According to GGA-PBE, the MnNbGe (10$\bar{1}$0) surface [P$\bar{6}$2m] (thickness t = 11.0 Å) has a net magnetic moment of 0.54 μB/atom.
At the GGA-PBE level, PtKCsC$_{2}$ [P3m1] (remark: doubtful) shows a static dielectric constant of 13.6.